CuRhLaP2 (space group I-4m2) by DFT-r2SCAN → average La Bader charge 1.55 e, average Rh Bader charge -0.41 e, average Cu Bader charge 0.25 e, average P Bader charge -0.70 e
C3H9Al3NO14P3 (space group Cc) by r2SCAN+rVV10 → average N Bader charge -1.32 e, average H Bader charge 0.20 e, average Al Bader charge 2.61 e, average C Bader charge 0.72 e, average P Bader charge 3.93 e, average O Bader charge -1.59 e
ZnAgSc (space group P6_3/mmc) by DFT-r2SCAN → average Sc Bader charge 1.53 e, average Ag Bader charge -1.11 e, average Zn Bader charge -0.42 e
CoCdPbO4 (space group Imma) by r2SCAN+U → average Pb Bader charge 2.07 e, average Cd Bader charge 1.27 e, average Co Bader charge 1.41 e, average O Bader charge -1.19 e
InAgCu2 (space group Fm-3m) by DFT-r2SCAN → average Cu Bader charge -0.05 e, average Ag Bader charge -0.24 e, average In Bader charge 0.34 e
Sn3Ti2Zr4C3 (space group C2/c) by DFT-r2SCAN → average Zr Bader charge 1.61 e, average Ti Bader charge 1.49 e, average Sn Bader charge -0.97 e, average C Bader charge -2.18 e
AgRb3Se2 (space group R-3c) by r2SCAN+rVV10 → average Rb Bader charge 0.78 e, average Ag Bader charge -0.01 e, average Se Bader charge -1.17 e
VK2Te3 (space group P-1) by r2SCAN+rVV10 → average K Bader charge 0.81 e, average V Bader charge 1.16 e, average Te Bader charge -0.93 e
InAgCuCa (space group F-43m) by DFT-r2SCAN → average Ca Bader charge 1.34 e, average Cu Bader charge -0.53 e, average Ag Bader charge -0.66 e, average In Bader charge -0.15 e
Ni4MnNb (space group C2/m) by DFT-r2SCAN → average Nb Bader charge 1.18 e, average Mn Bader charge 0.55 e, average Ni Bader charge -0.43 e
Ag2Ca4Ge (space group R-3m) by DFT-r2SCAN → average Ca Bader charge 1.30 e, average Ag Bader charge -1.69 e, average Ge Bader charge -1.83 e
SnLa2Si2 (space group P4/mbm) by DFT-r2SCAN → average La Bader charge 1.38 e, average Sn Bader charge -0.52 e, average Si Bader charge -1.12 e
Nb2TiSi6 (space group C222) by DFT-r2SCAN → average Ti Bader charge 1.28 e, average Nb Bader charge 0.88 e, average Si Bader charge -0.51 e
NiPdS4 (space group C2/c) by r2SCAN+rVV10 → average Ni Bader charge 0.59 e, average Pd Bader charge 0.38 e, average S Bader charge -0.24 e
C7H12O10SZn (space group Cc) by r2SCAN+rVV10 → average Zn Bader charge 1.46 e, average H Bader charge 0.51 e, average C Bader charge 0.30 e, average O Bader charge -1.30 e, average S Bader charge 3.36 e
LaRhAuAl2 (space group P4/nmm) by DFT-r2SCAN → average La Bader charge 1.61 e, average Rh Bader charge -1.95 e, average Au Bader charge -2.90 e, average Al Bader charge 1.62 e
Ga5Au7 (space group P-1) by DFT-r2SCAN → average Au Bader charge -0.44 e, average Ga Bader charge 0.62 e
VSeI (space group I-4m2) by r2SCAN+rVV10 → average V Bader charge 1.34 e, average Se Bader charge -0.84 e, average I Bader charge -0.50 e
La3Se2S (space group P-3m1) by r2SCAN+rVV10 → average La Bader charge 1.55 e, average Se Bader charge -1.52 e, average S Bader charge -1.60 e
Al9Zn4Y11 (space group Cmmm) by DFT-r2SCAN → average Y Bader charge 1.40 e, average Zn Bader charge -1.42 e, average Al Bader charge -1.08 e
AgLaSrTe3 (space group P2_1/m) by r2SCAN+rVV10 → average Ag Bader charge 0.03 e, average Sr Bader charge 1.50 e, average La Bader charge 1.73 e, average Te Bader charge -1.09 e
VH2P3O10 (space group P2_1/c) by r2SCAN+U → average V Bader charge 2.08 e, average H Bader charge 0.67 e, average P Bader charge 3.89 e, average O Bader charge -1.51 e
BiSc2S (space group R3m) by DFT-r2SCAN → average Sc Bader charge 1.52 e, average Bi Bader charge -1.31 e, average S Bader charge -1.74 e
Cs2Na3I5 (space group C2/m) by r2SCAN+rVV10 → average Cs Bader charge 0.81 e, average Na Bader charge 0.87 e, average I Bader charge -0.85 e